DFT results

Mo₂SeTe₃ [P3m1, trigonal] | rVV10 | lattice constant a 3.537 Å | lattice constant c 27.89 Å | density 7.185 g/cm³ | mean distance to the nearest neighbour 2.704 Å
Si2GeN4 [P21/m], +1% uniaxial strain along [100] | DFT-LDA | lattice constant a 7.778 Å | lattice constant b 2.947 Å | lattice constant c 7.726 Å | density 4.003 g/cm³ | mean distance to the nearest neighbour 1.742 Å | shortest distance from Ge to its first shell of neighbours 1.806 Å